Crystal  System  Functional  Remark  Result
RuCl2(CO)3* dissociation to RuCl2(CO)2* + CO* on CO-precovered Ru(0001) (7.9 CO nm⁻²)  lateral cell area: 1.02 nm²  rev-vdW-DF2  this method missed its lab check on clean surfaces' barriers  forward barrier Ea,fwd, referenced to the adsorbed reactant 0.42 eV; ETS − E(gas-phase reactant) -2.25 eV; ETS(covered) − ETS(clean), both relative to the gas phase 2.38 eV
H atom transfer from adsorbed CH2CH(CH2)NH2 to the Al-terminated NiAl(100) surface, leaving CH2CH(CH2)NH*  -  optB88-vdW//rev-vdW-DF2  the same calculation in rev-vdW-DF2 missed its lab check  forward barrier Ea,fwd, referenced to the adsorbed reactant 1.20 eV